First-principles data

[r2SCAN meta-GGA] CsRbZrF6 (space group P-3m1), +1.5% uniaxial strain along [1-100]: length of lattice vector a = 6.339 angstrom, cell length c = 9.676 angstrom, density = 4.220 g/cm³, average nearest-neighbour interatomic distance = 2.236 angstrom, minimum first-shell distance around Cs = 3.002 angstrom, longest Cs bond length in the first coordination shell = 3.232 angstrom
[DFT (PBE)] Ge₃TiO₈ (space group Cmmm): effective mass of electrons = 0.20 m₀
[DFT (PBE)] wurtzite SnC (space group P63mc): minimum optical phonon frequency ω_min at the Γ point (imaginary modes negative) = 97.74 cm-1
[DFT (PBE)] Al₂Ga₄P₃Sb₃ (space group P-4m2), uniaxial strain ε = +2.4% along [110] (remark: doubtful: the gap is so narrow that the bands may be inverted): effective mass of electrons = 0.05 m₀
[rVV10] CaSnO2 (space group P4mm): mh* (harmonic average over directions) = 1.206 m₀
[DFT-LDA] PbMn (space group P2₁3): theoretical energy gap = 0.00 eV
[DFT (PBEsol)] PdNi6In5 (space group Imm2), +1% biaxial strain in the (001) plane: theoretical energy gap = 0.00 eV
[DFT (PBE)] CrMoO6 (space group P4/mmm): E_f = -1.51 eV per atom
[BLYP] ScWC2 (space group P63/mmc): near-Fermi-level density of states (DOS, window half-width ≈ 0.2 eV) = 0.711 states/eV per atom
[r2SCAN meta-GGA] Nb₂TaTi₃C₆ (space group P2/m): length of lattice vector a = 5.396 angstrom, b lattice parameter = 3.120 angstrom, cell length c = 7.640 angstrom, density = 7.518 g/cm³, average nearest-neighbour interatomic distance = 2.178 angstrom, conventional unit cell angle β = 90.08 degrees
[WC] marcasite-type FeSe₂, +1% isotropic strain within the (010) plane (remark: without LO-TO splitting): top zone-centre optical mode = 312 cm-1
[revPBE] CrTe2, sheet: total magnetic moment per atom = 0.81 μB/atom